CuPd₂Pt₃ (space group P-3m1)
functional: GGA-PBEsol
C33: 347.9 GPa
C44: 46.43 GPa
Poisson's ratio from the Hill-averaged bulk and shear moduli: 0.368
longitudinal acoustic velocity (polycrystalline average): 4.486 km/s
aggregate shear-wave velocity VS: 2.049 km/s
Debye temperature (elastic): 283.3 K

AuV (space group P4/mmm)
functional: r²SCAN
C33: 242.7 GPa
C44: 106.9 GPa
Poisson's ratio from the Hill-averaged bulk and shear moduli: 0.365
longitudinal acoustic velocity (polycrystalline average): 4.459 km/s
aggregate shear-wave velocity VS: 2.058 km/s
Debye temperature (elastic): 278.5 K

MnPd₇ (space group R-3m)
functional: GGA-PBEsol
C33: 313.7 GPa
C44: 56.26 GPa
largest atomic spin magnetic moment: 4.041 Bohr magnetons
Poisson's ratio from the Hill-averaged bulk and shear moduli: 0.353
longitudinal acoustic velocity (polycrystalline average): 4.920 km/s
aggregate shear-wave velocity VS: 2.343 km/s

TiPt2Se3Te3 (space group P3m1)
functional: r²SCAN+D3(BJ)
C33: 33.53 GPa
C44: 23.41 GPa
Poisson's ratio from the Hill-averaged bulk and shear moduli: 0.237

MoO₁₂Sb₆ (space group R-3)
functional: HSE
C33: 70.96 GPa
C44: 10.63 GPa
Poisson's ratio from the Hill-averaged bulk and shear moduli: 0.196
longitudinal acoustic velocity (polycrystalline average): 2.231 km/s
aggregate shear-wave velocity VS: 1.372 km/s
Debye temperature (elastic): 174.6 K

PdPt₅Ta₄ (space group P4/mmm)
functional: GGA-PBEsol
C33: 426.4 GPa
C44: 144.6 GPa
Poisson's ratio from the Hill-averaged bulk and shear moduli: 0.307
longitudinal acoustic velocity (polycrystalline average): 4.653 km/s
aggregate shear-wave velocity VS: 2.454 km/s
Debye temperature (elastic): 326.2 K

As₂CaIn₂ (space group P6₃/mmc)
functional: r²SCAN
C33: 99.61 GPa
C44: 30.74 GPa
Poisson's ratio from the Hill-averaged bulk and shear moduli: 0.234
longitudinal acoustic velocity (polycrystalline average): 4.371 km/s
aggregate shear-wave velocity VS: 2.577 km/s
Debye temperature (elastic): 283.7 K

CsKO₄Os (space group I-4), same cell size and shape as CsRbOsO₄
functional: GGA-PBEsol
C33: 17.49 GPa
C44: 3.02 GPa
Poisson's ratio from the Hill-averaged bulk and shear moduli: 0.343
longitudinal acoustic velocity (polycrystalline average): 2.201 km/s
aggregate shear-wave velocity VS: 1.076 km/s
Debye temperature (elastic): 121.0 K

PdPt₂Sb₂ (space group R-3m)
functional: GGA-PBEsol
C33: 223.7 GPa
C44: 50.31 GPa
Poisson's ratio from the Hill-averaged bulk and shear moduli: 0.402
longitudinal acoustic velocity (polycrystalline average): 3.836 km/s
aggregate shear-wave velocity VS: 1.555 km/s
Debye temperature (elastic): 194.7 K

LuPo (space group P63/mmc)
functional: WC
C33: 98.55 GPa
C44: 31.57 GPa
Poisson's ratio from the Hill-averaged bulk and shear moduli: 0.301
longitudinal acoustic velocity (polycrystalline average): 2.964 km/s
aggregate shear-wave velocity VS: 1.581 km/s
Debye temperature (elastic): 170.1 K

hafnium(IV) sulfide (space group R-3m)
functional: r²SCAN+rVV10
C33: 35.65 GPa
C44: 6.43 GPa
Poisson's ratio from the Hill-averaged bulk and shear moduli: 0.249

Mo₃NbTi₂ (space group R-3m)
functional: HSE
C33: 309.8 GPa
C44: 60.07 GPa
Poisson's ratio from the Hill-averaged bulk and shear moduli: 0.343
longitudinal acoustic velocity (polycrystalline average): 6.155 km/s
aggregate shear-wave velocity VS: 3.010 km/s
Debye temperature (elastic): 391.8 K

Au₂BaSi (space group P6₃/mmc)
functional: GGA-PBEsol
C33: 90.61 GPa
C44: 19.71 GPa
Poisson's ratio from the Hill-averaged bulk and shear moduli: 0.346
longitudinal acoustic velocity (polycrystalline average): 3.175 km/s
aggregate shear-wave velocity VS: 1.542 km/s
Debye temperature (elastic): 179.0 K

KScTe₂ (space group R-3m)
functional: GGA-PBEsol
C33: 55.89 GPa
C44: 21.97 GPa
Poisson's ratio from the Hill-averaged bulk and shear moduli: 0.250
longitudinal acoustic velocity (polycrystalline average): 3.646 km/s
aggregate shear-wave velocity VS: 2.106 km/s
Debye temperature (elastic): 221.1 K

CsBrF6 (space group R-3m)
functional: GGA-PBEsol
C33: 19.02 GPa
C44: 5.19 GPa
Poisson's ratio from the Hill-averaged bulk and shear moduli: 0.312
longitudinal acoustic velocity (polycrystalline average): 2.213 km/s
aggregate shear-wave velocity VS: 1.156 km/s
Debye temperature (elastic): 144.7 K

Au₂LaLiZn₂ (space group C2/m)
functional: GGA-PBEsol
remark: doubtful: it relaxed to a cell whose proportions differ from the given one's by over 8%
C33: 100.3 GPa
C44: 12.14 GPa
Poisson's ratio from the Hill-averaged bulk and shear moduli: 0.377
longitudinal acoustic velocity (polycrystalline average): 3.380 km/s
aggregate shear-wave velocity VS: 1.501 km/s
Debye temperature (elastic): 188.3 K